crystal, case, method, remark, peak cross-section of the O K-edge absorption (1st of 2 peaks) [Mb], peak cross-section of the O K-edge absorption (2nd of 2 peaks) [Mb]
non-crystalline InGaZnO₄, "O atom (of a hydroxyl; neighbours Ga at 2.02 Å (which has 5 O), Zn at 2.02 Å (5 O), Ga at 2.08 Å (5 O); H at 0.970 Å; 0.97 Å from the defect) at interstitial H (charge +1; as a hydroxyl; nearest metals Ga at 2.4 Å, Ga at 2.7 Å, Zn at 2.7 Å, Ga at 2.8 Å and Ga at 3.2 Å), 1 eV smearing, energy calibration from the experimental ZnO peak position", LAK with a full core hole on r2SCAN geometries, not checked against measurements; a learned potential made the glass; includes a lasting rearrangement of the glass, 1.32, 0.76